DFT results

[HSE06 ΔSCF on r2SCAN geometries] 4H-SiC (P63mc), Co on Si's site, 4H polytype, charge +1, on the Si site with 4 C at 1.89 to 1.90 Å, atom: Co with 4 C at 1.88 to 1.90 Å, part of the defect (remark: such values missed their lab check, which had only other elements): Co 2p core-level binding energy shift relative to interstitial Co in charge state -1 = 4.96 eV